Simulation summary

formula	space group	theory	net magnetization [μ_B/atom]
Ba1 Mn2 N2	I4/mmm, #139	r²SCAN	0.00